VPt [P4/mmm], +2% biaxial strain in the (001) plane, other dimensions held by WC -> frequency of the lowest Γ-point optical mode (negative values denote imaginary frequencies) 159.0 cm^-1
ZnAg2TiS4 [I-4] by r2SCAN -> frequency of the lowest Γ-point optical mode (negative values denote imaginary frequencies) 36.14 cm^-1, average ε∞ 7.514, long-wavelength index of refraction (isotropic average) 2.741